r2SCAN run on TiSi2 (Cmcm, No. 63), one Ar atom captured by the Si monovacancy, minimum-energy Si position, Ar coordination: 4 Ti + 8 Si (remark: not checked against measurements; the lowest interstitial has a host atom off its site, which may take a high barrier to reach; the small cell strains the interstitial, raising its energy; includes the vacancy's move to another kind of site) finished: binding energy of interstitial Ar to the vacancy (positive if they attract, without zero-point energy) = 4.58 eV, binding energy of interstitial Ar to the vacancy (positive if they attract, with zero-point energy) = 4.59 eV